First-principles data

Calculations on wurtzite OZn (P63mc, no. 186) (uniaxially strained by -1.6% along [1-100]) with Tersoff (force field) yield a strain-induced change in total energy of 1.051 meV/atom and a uniaxial stress (tension positive) of -0.930 GPa.
Calculations on vacancy-ordered double perovskite Br6Rb2Sn (Fm-3m, no. 225) (+1% equibiaxial strain in (110), other strain components zero) with PET-OMat-S+D3(BJ) (machine-learned potential) yield a strain-induced change in total energy of 0.683 meV/atom and an average in-plane stress (tensile positive) of 0.302 GPa.
With MACE-MPA-0 (machine-learned potential), we obtain for trigonal lanthanum yttrium oxide (LaYO3) (P3m1, no. 156) (-2.25% [1-100] uniaxial strain, lateral dimensions fixed) a strain-induced change in total energy of 4.729 meV/atom and a uniaxial stress (tension positive) of -4.538 GPa.
With MACE-MPA-0 (machine-learned potential), we obtain for orthorhombic ordered PbS0.5Te0.5 (Pmm2, no. 25) (biaxial ε_∥ = +1.5%, (100) plane) a strain-induced change in total energy of 2.402 meV/atom and an average in-plane stress (tensile positive) of 0.762 GPa.
With MACE-MPA-0 (machine-learned potential), we obtain for monoclinic cadmium tin oxide (CdSnO3) (C2/m, no. 12) (-2.4% equibiaxial strain in (100), other strain components zero) a strain-induced change in total energy of 10.52 meV/atom and an average in-plane stress (tensile positive) of -5.453 GPa.
With PBE+D3(BJ), we obtain for Hf3ZrSe8 (C2/m) (+2% biaxial strain in the (100) plane) a strain-induced change in total energy of 7.886 meV/atom and an average in-plane stress (tensile positive) of 2.565 GPa.
Calculations on trigonal AsGa3P2 (P3m1, no. 156) (shear strain of +1.8% between the [1-100] and [0001] directions) with PET-OMat-S (machine-learned potential) yield a strain-induced change in total energy of 0.889 meV/atom and a shearing stress of 0.733 GPa.
With PET-MAD-S 1.6 (machine-learned potential), we obtain for trigonal strontium aluminum silicide (SrAl2Si2) (P-3m1, no. 164) (biaxial ε_∥ = +1.5%, (0001) plane) a strain-induced change in total energy of 4.119 meV/atom and an average in-plane stress (tensile positive) of 1.881 GPa.
With MACE-MPA-0 (machine-learned potential), we obtain for ScCu2InO4 (C2/m) (-2.25% biaxial strain in the (001) plane, other dimensions held) a strain-induced change in total energy of 14.99 meV/atom and an average in-plane stress (tensile positive) of -8.229 GPa.
With SevenNet-0 (machine-learned potential), we obtain for tetragonal InPS4 (I-4, no. 82) (biaxial ε_∥ = +1%, (001) plane) a strain-induced change in total energy of 0.196 meV/atom and an average in-plane stress (tensile positive) of 0.117 GPa.
Calculations on BaCaTi2O6 (P4/mmm) (-1.6% uniaxial strain along [110]) with rigid-ion Morse (force field) yield a strain-induced change in total energy of 2.578 meV/atom and a uniaxial stress (tension positive) of -4.311 GPa.
With PET-OMAD-S+D3(BJ) (machine-learned potential), we obtain for trigonal MoSSe (P-3m1, no. 164) (uniaxially strained by +4.5% along [0001]) a strain-induced change in total energy of 7.554 meV/atom and a uniaxial stress (tension positive) of 2.783 GPa.